First-principles data

Crystal; Case; Method; Remark; Energy at s = 0.09 Å relative to the initial state [meV per 4-atom cell]; Energy at s = 0.18 Å relative to the initial state [meV per 4-atom cell]; Energy at s = 0.29 Å relative to the initial state [meV per 4-atom cell]; Energy at s = 0.36 Å relative to the initial state [meV per 4-atom cell]; Energy at s = 0.48 Å relative to the initial state [meV per 4-atom cell]
an SnS-type monolayer of SnGeSeTe (Ge and Te above, Sn and Se below); uniform polarization reversal at fixed lattice, s is the path length over all atoms; r2SCAN+rVV10; not checked against measurements; 8.5; 32.5; 61.4; 77.5; 85.5